Computed values

## Si<sub>3</sub>H<sub>8</sub>(ads) → SiH<sub>3</sub>SiH<sub>2</sub>SiH<sub>2</sub>(ads) + H(ads) on Si-terminated NiSi<sub>2</sub>(111), PF<sub>3</sub>-precovered at 1.7 nm⁻², 1.15 nm² cell
harmonic transition-state theory on optB88-vdW//rev-vdW-DF2 results
remark: the same calculation in rev-vdW-DF2 missed its lab check on clean surfaces' barriers; an adsorbed state may be short-lived; only an estimate, as no saddle converged
log10 of the backward rate constant in s⁻¹ (300 °C, per site at unit coverages): -0.1

## amorphous oxide of In and Ga in the atomic ratio 2:1, O atom (bonded to 2 In and 2 Ga; 3.77 Å from the defect) at an O vacancy (charge 0; the missing O was bonded to 1 In and 2 Ga; nearest metals In at 1.5 Å, Ga at 1.9 Å, In at 3.2 Å, Ga at 3.2 Å and Ga at 3.4 Å)
r²SCAN results
remark: such values missed their lab check; a learned potential made the glass; includes a lasting rearrangement of the glass
quadrupole coupling C_Q of ¹⁷O: -0.96 MHz
field-gradient asymmetry η: 0.76

## an extra Br atom in amorphous Ta2N, mean over cells
r2SCAN on a learned potential's geometries results
remark: a learned potential made the glass; too high, as those sites weren't relaxed in DFT
median energy of its other sites above the most stable: 4.03 eV

## ligand redistribution ReCl<sub>5</sub>(g) + SiH(CH<sub>3</sub>)<sub>3</sub>(g) → ReHCl<sub>4</sub>(g) + SiCl(CH<sub>3</sub>)<sub>3</sub>(g)
ωB97M-V//ωB97X-D3(BJ) results
remark: not checked against measurements; strong spin-orbit coupling is left out
reaction enthalpy at 298 K: -61.3 kJ/mol
Gibbs energy of reaction at 100 °C and 1 bar: -67.8 kJ/mol
Gibbs energy of reaction at 200 °C and 1 bar: -69.5 kJ/mol
Gibbs energy of reaction at 300 °C and 1 bar: -71.1 kJ/mol
Gibbs energy of reaction at 400 °C and 1 bar: -72.8 kJ/mol

## amorphous oxide of Ga and Zn in the atomic ratio 1:1, H atom (neighbours Zn at 1.62 Å (which has 3 O), Zn at 1.69 Å (3 O); nearest O at 2.52 and 2.60 Å) at interstitial H (charge -1; as H on metal; nearest metals Zn at 1.6 Å, Zn at 1.7 Å, Ga at 3.2 Å, Ga at 3.2 Å and Ga at 3.5 Å)
r²SCAN results
remark: such values missed their lab check, which had only other elements; a learned potential made the glass; usually not the lowest form at this charge; includes a lasting rearrangement of the glass
quadrupole coupling C_Q of ²H: 0.087 MHz
field-gradient asymmetry η: 0.14

## Ir-doped Ti(0001) (one substitutional dopant, site 2.2 Å below the surface)
rev-vdW-DF2 results
remark: magnetic, but relaxed without spin
height of Ir above the clean surface's top atoms: -2.37 Å
displacement of Ir from the lattice site: 0.22 Å
distance from Ir to the nearest Ti: 2.54 Å
Bader charge of Ir: -2.50 e
largest displacement of a host atom: 0.40 Å

## amorphous In-Ga oxide (In:Ga = 1:5), Ga atom (bonded to 5 O; 3.72 Å from the defect) at an O vacancy holding two H (charge +2; as one H on metal and a hydroxyl; the missing O was bonded to 3 Ga; nearest metals Ga at 1.9 Å, Ga at 2.2 Å, Ga at 2.3 Å, In at 3.5 Å and Ga at 3.7 Å)
r²SCAN results
remark: such values missed their lab check; a learned potential made the glass
quadrupole coupling C_Q of ⁷¹Ga: 13.2 MHz
field-gradient asymmetry η: 0.75

## ordered ZnSe<sub>0.25</sub>S<sub>0.75</sub> in P-43m, No. 215, La-on-Zn substitution, an ordered alloy
r2SCAN with HSE06 band edges + a hydrogenic model with r2SCAN's band mass results
remark: less sure for a partly filled d or f shell; the host's gap may be too narrow; this method missed its lab check
transition level above valence band (+1/0): 3.00 eV
transition level below conduction band (+1/0): 0.03 eV